Calculations on a Hg-on-Ag substitution (site 2 of 2) in Ag2 Ba1 S3 Se1 Sn1 [P1] (1 in 8) with r2SCAN+rVV10 (remark: doubtful: it includes the strain energy of another functional's geometry) yield a substitutional energy of 0.88 eV. Calculations on the (001) surface of Ge3Si [P21/m] (13.0 Å film, hydrogen-capped) with SG4 (remark: doubtful: it includes the strain energy of another functional's geometry) yield a surface energy γ relative to the bulk crystal and gas-phase H2 of 0.334 J/m2. With r2SCAN+D3(BJ), we obtain for Sc substituting for Ga (site 2 of 2) in gamma-GaSe [R3m] (1 in 14) a substitutional energy of -1.03 eV. With DFT-r2SCAN, we obtain for the (010) surface of Pt3Cu2In [Cmmm] (12.1 Å film) a work function of 4.80 eV.